Computed values

monoclinic BiAsTe3 (space group P21/m, no. 11)
functional: optB88-vdW
remark: doubtful: it includes the strain energy of another functional's geometry
E_f: -0.05 eV per atom

Sn3Br2I4 (space group P-3m1)
functional: evGW0@PBEsol
theoretical band gap E_g: 2.66 eV

HgBi2 (space group P-3m1)
functional: mBEEF
N(E) within ~0.2 eV of E_F: 0.303 states/eV per atom
mean carrier speed at the Fermi energy: 6.774 10⁵ m/s

rhombohedral MnFe2Al4 (space group R-3m, no. 166)
functional: revTPSS
remark: not the ground state
theoretical band gap E_g: 0.00 eV

cubic MnIn12 (space group Im-3, no. 204), at 1 GPa
functional: r²SCAN
lattice parameter along the a axis: 8.609 Å
crystal density: 7.458 g/cc
⟨d_NN⟩: 3.102 Å
shortest In–X distance (X in the first shell): 3.102 Å
d_max from In to its first coordination shell: 3.286 Å
volume change: -2.194 %

monoclinic C6H6IP (space group P21/m, no. 11), -2.4% uniaxial strain along [010]
functional: HSE06+D3
theoretical band gap E_g: 3.58 eV

monoclinic InSb3S2Te4 (space group Pm, no. 6), +1% biaxial strain in the (001) plane
functional: r²SCAN50
theoretical smallest valence-to-conduction band gap at the same k-point: 2.504 eV

monoclinic TaNbN2 (space group Pm, no. 6), Pm order with 33% unlike pairs
functional: SevenNet-0 (machine-learned potential)
cell volume per atom: 11.7 Å^3/atom